Within RPBE//rev-vdW-DF2, CHNH adsorbed on Mo/Si-terminated tetragonal MoSi2(110) (remark: the same calculation in rev-vdW-DF2 missed its lab check) is found to have an energy of formation from CH4(g), NH3(g) and H2(g) of 1.30 eV. Within DD-PBE0, single hydrogen atom at an oxygen vacancy site in amorphous In-Ga-Zn oxide, cation ratio In:Ga:Zn = 4:1:1 (mean over sites, EF = Ec, versus ½O2 and ½H2) (remark: a learned potential made the glass; not checked against measurements) is found to have a defect formation energy, q = +1 of 3.26 eV.